First-principles data

At the DFT-PBEsol level, interstitial C at the Σ11 (113)[1-10] symmetric tilt grain boundary in L12 Al3Sc (0.9 solute atoms per nm²) (remark: not checked against measurements) shows a segregation energy at the most favourable site relative to the corresponding bulk Al₃Sc site, negative if bound of -0.41 eV.